## pyrite-type ZnO2
HSE results
calculated smallest valence-to-conduction band separation at the same k-point: 4.64 eV
volumetric mass density: 5.55 g cm⁻³
energy above the convex hull of competing phases: 255 meV/atom
experimental value: density = 5.5 g/cm³ (298 K)

## Li2PtAg2 in R-3m
rev-vdW-DF2 results
ΔHf: -0.3 eV atom⁻¹

## Al9Sb7Te3 in Cm, non-spin-polarized
r2SCAN+rVV10 results
ΔHf: -0.3 eV atom⁻¹

## ordered Hg0.5Zn0.5As2 in Pc
HSEsol results
total magnetic moment per atom: 0.0 μB/atom

## AuAlSnTe4 in I-4
r²SCAN results
calculated bandgap energy: 0.6 eV

## InSn2Se4 in R-3m
r²SCAN results
√⟨v_F²⟩: 5.23 10⁵ m/s
ωp,a: 3.30 eV
b-axis plasma frequency: 3.30 eV
plasma energy along the c direction: 2.70 eV

## LiLuMo3O8 in P63mc
r²SCAN results
volume per atom: 12 Å³/atom

## Ge3As4 in Pnma, (210) surface
r²SCAN results
remark: perhaps lowered by a distortion
E_surf: 0.5 J/m^2

## Ta2W3Si10 in I4/mmm, (103) surface
r2SCAN+rVV10 results
E_surf: 2.8 J/m^2

## Ni9O14 in C2/m
r2SCAN+U results
total magnetic moment per atom: 0.0 μB/atom

## Ta2W3Ge2Si8 in P4/nmm
r2SCAN+rVV10 results
volumetric mass density: 10.11 g cm⁻³
energy above the convex hull of competing phases: 54 meV/atom
atomisation energy per atom: 6.21 eV atom⁻¹
density of states at the Fermi level: 0.16 per eV per atom

## Ga6O3N4 in Imm2
r²SCAN results
volume per atom: 12 Å³/atom

## ordered Sn0.5Ge0.5Te in R3m
phonons at Γ and the response to a field (r2SCAN) results
static dielectric constant εs (AMSET input): 24.4
polar phonon effective energy ħω_eff: 20 meV

## CuCdBS3 in Cc
r²SCAN results
electronic part of the relative permittivity at the r²SCAN level: 7.79

## NaLa2BiSeS in P-3m1
HSE results
remark: without spin-orbit coupling
calculated bandgap energy: 0.3 eV

## LiScP2S6 in P-31c, (0001)-oriented surface
r2SCAN+rVV10 results
E_surf: 0.1 J/m^2

## Co4RuBe20Al4Si in R3m
Meep, on r2SCAN with the gap of HSE06 results
remark: a lower bound
wire grid polarizer contrast ratio at 365 nm: 67.6 dB

## Ba2LuAlO5 in P2_1/m
r²SCAN results
G: 54 GPa
elastic modulus (E): 136 GPa

## BaMg2Bi2 in Pnma
r²SCAN results
volumetric mass density: 5.95 g cm⁻³
energy above the convex hull of competing phases: 47 meV/atom
atomisation energy per atom: 2.76 eV atom⁻¹
experimental value: BaMg2Bi2 (Al2CaSi2 type, P-3m1): density = 5.95 g/cm³ (X-ray density)

## ordered Hg0.5Zn0.5Te in Pna2_1
r2SCAN's bands fitted to HSE06's (with spin-orbit coupling) results
Eg of the adopted band structure in HSE06 with spin-orbit interaction: 0.74 eV

## rutile NbO2 in P42/mnm
r2SCAN, with independent particles results
193 nm k value of the film: 1.58
refractive index n of the film at 193 nm: 1.55
layer thickness d (OD = 3, λ = 193 nm): 69 nm

## Ba7Bi8O24 in R32
r2SCAN+rVV10 results
lowest plasma energy ħω_p over all polarisations: 3.43 eV
plasma frequency anisotropy ωp,mid/ωp,max along the principal axes: 1
flat-surface solar absorptance: 55 %
daylight transmittance at a film thickness of 10 nm: 90 %
quasi-static Q_LSPR (−ε1/ε2) at 633 nm: 0.00
R(633 nm): 2 %

## PbHgO3 in P6_3/mmc
r²SCAN results
ΔHf: -0.5 eV atom⁻¹

## Na3Li3Lu4O9 in P2_1/m, (001)-oriented surface
r²SCAN results
E_surf: 0.6 J/m^2

## K5Na2Mg7H8F13 in P-4m2, carriers: holes
HSE results
smallest principal hole effective mass (HSE06): 0.76 m₀
assured hole DOS mass mdh calculated with the HSE06 hybrid functional: 1.10 m₀
Nv*K* for holes (HSE06): 1.0
assured hole Fermi surface complexity factor (HSE06): 1.0
min[E_VB1(k) − E_VB2(k)] for the top two valence bands near the VBM (HSE06): 2.03 eV

## Ba3LaTi4O12 in Im-3m
r2SCAN+U results
G: 108 GPa
elastic modulus (E): 271 GPa

## MgFeP2O7 in P-1
r2SCAN+U results
compression modulus: 114 GPa

## Sc3ZrC3O in Pmmm
r²SCAN results
total magnetic moment per atom: 0.0 μB/atom

## Ag3In2V3O12 in Ia-3d
r2SCAN+U results
G: 27 GPa
elastic modulus (E): 73 GPa

## Ba2AlPaO6 in Fm-3m, temperature: 300
r²SCAN results
κL,c(300 K) from DFT (r2SCAN) + phonon BTE: 6.44 W/m·K

## KTaSe2 in P63/mmc
r2SCAN+rVV10 results
volume per atom: 22 Å³/atom

## ZrTiRu2Rh2Al2 in R-3m
Boltzmann equation in r2SCAN results
off-diagonal fraction κOD/κL at 300 K (BTE, r2SCAN): 1.00 %
average phonon broadening relative to mode frequency at 300 K from the BTE with the r2SCAN functional: 0.40 %